DFT results

crystal & symmetry & theory & remark & E_form [eV atom⁻¹] & measured \\
\hline
NiAs-type MoN & P63/mmc & DFT-r2SCAN & doubtful: it includes the strain energy of another functional's geometry & -0.22 & MoN (phase not stated): formation enthalpy -17 kcal/mol \\
rock-salt vanadium monocarbide & - & DFT-PBEsol & - & -0.51 & formation enthalpy -101.7 kJ/mol (NaCl type, 298 K) \\
ZrTa2Mn3Si6 (zirconium tantalum manganese silicide) & Immm & DFT-PBE & - & -0.57 & - \\
LuCoTeSe & P3m1 & DFT-r2SCAN & doubtful: it includes the strain energy of another functional's geometry & -0.74 & - \\
Ag2Sn2C3 (silver tin carbide) & R3m & DFT-PBEsol & - & 1.17 & - \\
Ag2CuAl intermetallic & I-4m2 & MACE-MPA-0 (machine-learned potential) & - & -0.04 & - \\
Ba2ZrTaO6 & P4/mmm & DFT-r2SCAN & - & -3.40 & - \\
CrFe4 intermetallic & C2/m & DFT-PBEsol & - & 0.03 & - \\